Task: estimate the rev-vdW-DF2 result for Mo3WSeTe7 (P3m1, No. 156) ((0001) biaxial strain, ε = -1.5%) (remark: doubtful).
Answer: electron effective mass m* 0.50 m_e

Task: estimate the rev-vdW-DF2 result for CrWO6 (Amm2, No. 38).
Answer: electron effective mass m* 0.54 m_e

Q: What does AM05 give for Al3AsSb2 (P-4m2, No. 115)?
A: The electron effective mass m* is 0.12 m_e.

Task: estimate the DFT-PBEsol result for InBa2SbTe5 (Cmc21, No. 36).
Answer: electron effective mass m* 0.16 m_e

Task: estimate the DFT-r2SCAN result for vacancy-ordered double perovskite cesium hexachlorostannate (Fm-3m, No. 225).
Answer: electron effective mass m* 0.60 m_e

Task: estimate the PBEsol+D3 result for Zn4HgSe4Te (Imm2, No. 44) ((001) biaxial strain, ε = -1.2%).
Answer: electron effective mass m* 0.07 m_e

Task: estimate the GLLB-SC result for Al3Ga2YN6 (P3m1, No. 156) ((11-20) biaxial strain, ε_∥ = +3%, ε_⊥ = 0).
Answer: electron effective mass m* 0.24 m_e

Task: estimate the DFT-PBE result for monoclinic LiYO2 (P21/c) (-2.4% biaxial strain in the (001) plane).
Answer: electron effective mass m* 0.49 m_e

Q: What does DFT (LDA) give for ZrPCl (P3m1, No. 156)?
A: The electron effective mass m* is 0.97 m_e.

Q: What does DFT (LDA) give for Ge2As2Te5 (P-3m1, No. 164) (remark: doubtful: the k-points may have missed a band edge, or a crossing of bands)?
A: The electron effective mass m* is 0.07 m_e.

Task: estimate the RPBE result for Zr3SrBa2O9 (Cmmm, No. 65).
Answer: electron effective mass m* 0.51 m_e

Task: estimate the DFT-r2SCAN result for SnTiBa2O6 (P4/mmm, No. 123) (remark: doubtful).
Answer: electron effective mass m* 0.73 m_e

Q: What does DFT-PBE give for α-Zn3P2 (P42/nmc) (-3% uniaxial strain along [110], other dimensions held) (remark: doubtful: the gap is so narrow that the bands may be inverted)?
A: The electron effective mass m* is 0.19 m_e.

Task: estimate the GLLB-SC result for ordered Ga0.5Al0.5P (R3m, No. 160) (strained +3.6% in shear between [0001] and [1-100]).
Answer: electron effective mass m* 0.30 m_e

Task: estimate the DFT (LDA) result for ordered Ga0.2Al0.8P (Imm2, No. 44) (uniaxial [010] strain of +0.5%) (remark: doubtful).
Answer: electron effective mass m* 0.32 m_e

Task: estimate the rSCAN result for TiSiC2 (R3m).
Answer: electron effective mass m* 0.73 m_e